Simulation summary

Within HISS, a Br-on-Se substitution (site 2 of 5) in Pt₅SSe₅Te₄ (No. 156) (1 in 15) is found to have a density of electronic states g(E) within roughly 0.4 eV on either side of the Fermi level of 0.237 states/eV per atom.
AgCd₂AlTe₄ (No. 121) was studied in HSE, where its Hill-averaged shear modulus G_H equals 16.03 GPa, its Young's modulus E in the Hill approximation equals 42.65 GPa, its elastic modulus C11 equals 55.79 GPa, its elastic modulus C12 equals 34.55 GPa, its elastic modulus C13 equals 35.55 GPa and its elastic modulus C33 equals 54.76 GPa.
A neutral Ga vacancy in Ca₂LaCu₄Ga₂ (No. 12) (27-atom cell) was studied in vdW-DF, where its density of electronic states g(E) within roughly 0.4 eV on either side of the Fermi level equals 0.611 states/eV per atom.
Within HSE, the (110) surface of LaGaSe₂ (No. 26) (10.2 Å film) is found to have a ⟨d_NN⟩ of 2.654 Å, a slab thickness between the outermost nuclei of 9.476 Å and a separation of the closest pair of atoms of 2.425 Å.
Within GAM, a P-on-N substitution (next to 6 Zr) in HfZr₃N₄ (No. 123) (1 in 16) (remark: doubtful: it includes the strain energy of another functional's geometry) is found to have a substitutional energy of 2.30 eV.
Hf₂TiSi₂ (No. 12) was studied in TM, where its density of electronic states g(E) within roughly 0.4 eV on either side of the Fermi level equals 0.634 states/eV per atom.
A Hf-on-Sr substitution in SrMgAuAg (No. 160) (1 in 13) was studied in r2SCAN+SOC (remark: doubtful: it includes the strain energy of another functional's geometry), where its substitutional energy equals 2.03 eV.
Within r2SCAN+rVV10, a neutral W vacancy (site 3 of 4) in V₅W₁₁ (No. 123) (32-atom cell, W-rich) is found to have a formation energy of 4.59 eV.
The (112̄0) surface of InCuGa₂O₄ (No. 187) (7.5 Å film) was studied in MS2 (remark: doubtful: it includes the strain energy of another functional's geometry), where its surface energy per unit area equals 1.35 J/m².
Within HSE, an Ag-on-Mg substitution in cubic Mg₂Ge (1 in 16) is found to have a calculated electronic gap between occupied and empty levels of 0.000 eV.
A Se-on-N substitution (next to 4 Hf, 1 Nb and 1 Zr) in HfZr₃NbN₅ (No. 107) (1 in 25) was studied in rev-vdW-DF2, where its density of electronic states g(E) within roughly 0.4 eV on either side of the Fermi level equals 0.344 states/eV per atom.
Neutral Se on the Sc site (next to 4 As and 2 Se) in Sc₂AsSe (No. 123) (32-atom cell) was studied in WC, where its density of electronic states g(E) within roughly 0.4 eV on either side of the Fermi level equals 0.454 states/eV per atom.